crystal, space group, case, theory, result
Hf2Zr3S10, -, "sheet, -2.4% biaxial strain in its plane", DFT-PBE, wavenumber of the lowest-lying optical phonon at the Brillouin zone centre (negative if imaginary) 23.54 cm-1
antifluorite rubidium sulfide, Fm3̄m, -, PET-MAD-S 1.6 (machine-learned potential), wavenumber of the lowest-lying optical phonon at the Brillouin zone centre (negative if imaginary) 80.06 cm-1
chalcopyrite copper gallium diselenide, I4̄2d, uniaxially strained by -0.5% along [110], DFT-PBEsol, wavenumber of the lowest-lying optical phonon at the Brillouin zone centre (negative if imaginary) 63.23 cm-1
rutile tungsten dioxide, -, -, DFT-r2SCAN, wavenumber of the lowest-lying optical phonon at the Brillouin zone centre (negative if imaginary) 130.9 cm-1
TaVS5, P2/m, -, PET-MAD-S 1.6 (machine-learned potential), wavenumber of the lowest-lying optical phonon at the Brillouin zone centre (negative if imaginary) 40.34 cm-1
Ca₂TiSnO₆, Pmm2, -, DFT-PBE, "wavenumber of the lowest-lying optical phonon at the Brillouin zone centre (negative if imaginary) 53.55 cm-1; mean electronic dielectric constant ε_∞ 4.557; n_avg (long-wavelength limit, mean over directions) 2.135"
HgZnS₂, P3m1, +0.5% biaxial strain parallel to (101̄0), Stillinger-Weber (force field), wavenumber of the lowest-lying optical phonon at the Brillouin zone centre (negative if imaginary) 71.56 cm-1
gallium arsenide, -, uniaxially strained by -1.5% along [111], revPBE, wavenumber of the lowest-lying optical phonon at the Brillouin zone centre (negative if imaginary) 253.2 cm-1